compound  space group  case  measured  theory  remark  calculated electronic band gap [eV]
TiOs2Si  Fm-3m  -  -  SCAN  doubtful: the gap is so narrow that the bands may be crossed or inverted  0.10
RuCu  P-6m2  (11-20) surface, 6.5 Å film  -  r²SCAN  -  0.00
BeSe  P-3m1  -  BeSe (F-43m): band gap 4.0 eV  HSE06+D3  -  3.79
tetragonal Ta-W-Zn compound Ta5W4Zn  P4/mmm  (101) facet, 6.3 Å thick layer  -  GGA-PBEsol  -  0.00
tantalum molybdenum silicide (TaMoSi)  -  (010) thin film, ~12 Å thick ({100} of the parent tetragonal lattice), outermost Ta replaced by V  -  HSE  -  0.00
Yb-Sn compound YbSn3  -  (111) thin film, thickness of about 11 Å, with substitution of the outermost Sn by Pb  -  r²SCAN  4f levels left out  0.00
orthorhombic Zr-Rh-In-Ga compound Zr4Rh4InGa3  Imm2  -  -  r²SCAN  -  0.00
monoclinic molybdenum arsenide (Mo2As3)  P21/m  -  -  HSE  -  0.00
monoclinic In6GaP3Sb4  Cm  -  -  PBE0  -  0.87
monoclinic WMoS2Te2  P2/m  2D form, 3L  -  LDA  -  0.36
HfTi4N5  I4/mmm  (110) surface, 6.4 Å film  -  AM05  -  0.00
trigonal tantalum cobalt nickel silicide (TaCo2NiSi5)  P3m1  (11-20) facet, 3.8 Å thick layer  -  r²SCAN  -  0.00
tetragonal Pd-Cu-In compound Pd3CuIn2  P4/mmm  (110) facet, 9.2 Å thick layer  -  BEEF-vdW  -  0.00
monoclinic CaSn3GeO9  C2  -  -  GGA-PBEsol  -  1.82
W-Ir compound WIr  -  (110) thin film, thickness of about 8 Å, with substitution of the outermost Ir by Rh  -  TASK  -  0.00
tetragonal hafnium niobium nickel silicide (HfNbNi2Si4)  P4mm  -  -  HSE  -  0.00
monoclinic Ti-Rh-Zn-Cu compound Ti2Rh2ZnCu  C2/m  -  -  BLYP  -  0.00
orthorhombic niobium rhodium arsenide (NbRhAs2)  Pnma  -  -  LDA  -  0.00
tetragonal Rh-Ni-Al compound Rh2NiAl3  P4/mmm  (110) facet, 6.3 Å thick layer  -  GGA-PBEsol  -  0.00
monoclinic magnesium lead sulfide (MgPb6S7)  C2/m  -  -  optB86b-vdW  -  0.78
Co4Cu  R-3m  (10-11) surface, 6.4 Å film  -  r²SCAN  -  0.00
tetragonal Sr-Rh-Sn compound SrRh2Sn2  I4/mmm  (100) facet, 4.4 Å thick layer  -  HISS  -  0.00
monoclinic ZrSn2SSe5  Cm  2D form, 2L  -  r2SCAN+D3(BJ)  -  0.62
Li4Al2GaBSe8  C2  -  -  evGW0@r2SCAN  -  4.24